CoGe₂Ni [Pmc2₁, No. 26] / HSE06 / formation energy -0.2 eV per atom
ZrTi3N4 [I4/mmm] / WC (remark: doubtful: it includes the strain energy of another functional's geometry) / formation energy -2.1 eV per atom
RbK2LaBr6 [R3] / WC (remark: doubtful: it includes the strain energy of another functional's geometry) / formation energy -2.0 eV per atom
IrCu2Ga [P4/mmm] / MACE-MPA-0 (machine-learned potential) / formation energy -0.2 eV per atom
BaGaSr [F4̄3m, No. 216] / rSCAN / formation energy -0.2 eV per atom
N₂ScY [P4/nmm, No. 129] / PET-OMAD-S (machine-learned potential) / formation energy -1.9 eV per atom
CdCu₂S₂Se₂Ti [Fmm2, No. 42] / LDA (remark: doubtful: it includes the strain energy of another functional's geometry) / formation energy -0.6 eV per atom
Cd₃SSeTe [C222₁, No. 20] / BEEF-vdW / formation energy -0.6 eV per atom